Computed values

With BEEF-vdW, we obtain for a (010) slab of Na2HgF4 (C2/m, #12) (5.1-Å-thick slab) a valence band maximum below the vacuum level of 5.9 eV.
With DFT-PBEsol, we obtain for a (100) slab of ordered Cd0.2Zn0.8Te (I-4, #82) (19.4-Å-thick slab) a valence band maximum below the vacuum level of 5.2 eV.
Calculations on a (11-20) slab of RbZnP (P63/mmc, #194) (10.1-Å-thick slab) with optPBE-vdW yield a valence band maximum below the vacuum level of 3.7 eV.
With DFT-HSE06, we obtain for a (11-20) slab of LaLuO3 (P3m1, #156) (3.7-Å-thick slab) a valence band maximum below the vacuum level of 5.4 eV.
Calculations on a (11-20) slab of MgSn2As2 (R-3m, #166) (6.1-Å-thick slab) with SG4 yield a valence band maximum below the vacuum level of 4.2 eV.
Calculations on a two-dimensional (2D) nanosheet of BiSb5SeTe8 (Cm, #8) (layer count 1) with HSEsol (remark: doubtful) yield a valence band maximum below the vacuum level of 5.3 eV.
Calculations on a (100) slab of BaSF (C2/m, #12) (11.7-Å-thick slab) with DFT-r2SCAN yield a valence band maximum below the vacuum level of 3.4 eV.
Calculations on a two-dimensional (2D) nanosheet of TlF (Pbcm, #57) (2-layer-thick film) with HSE06@PBE yield a valence band maximum below the vacuum level of 6.4 eV.
With DFT (LDA), we obtain for a (010) slab of InAl4PAs4 (Cm, #8) (6.1-Å-thick slab) a valence band maximum below the vacuum level of 5.4 eV.
With rVV10, we obtain for a two-dimensional (2D) nanosheet of BaBi2O4 (R-3m, #166) (layer count 1) a valence band maximum below the vacuum level of 4.8 eV.
With optB86b-vdW, we obtain for the (100) surface of Be2Y2SiO7 (P-421m) (10.9 Å film) a valence band maximum below the vacuum level of 6.0 eV.
Calculations on a (100) slab of Mg2MnSe3 (Imm2, #44) (4.2-Å-thick slab) with DFT-HSE06 (remark: not the ground state) yield a valence band maximum below the vacuum level of 6.5 eV.
Calculations on a two-dimensional (2D) nanosheet of CuF3 with HISS yield a valence band maximum below the vacuum level of 12.7 eV.
With rev-vdW-DF2, we obtain for a two-dimensional (2D) nanosheet of Mg2Al2Se5 (P-3m1, #164) (layer count 1) a valence band maximum below the vacuum level of 5.1 eV.
Calculations on the (100) surface of RbKS (Pnma) (12.2 Å film) with DFT (LDA) yield a valence band maximum below the vacuum level of 2.4 eV.
With DFT-HSE06, we obtain for S incorporated on the Te sublattice in a sheet of Zr3Se4Te2 (25% S doping) a valence band maximum below the vacuum level of 5.6 eV.